ordered NiGe0.5Si0.5 [P21/m], (010)-oriented surface, film thickness 3.4 Å | PBE | workfunction: 4.54 eV
FeCo, slab cut parallel to the (110) plane, ca. 10 Å thick, outermost iron exchanged for hafnium | r2SCAN | workfunction: 3.82 eV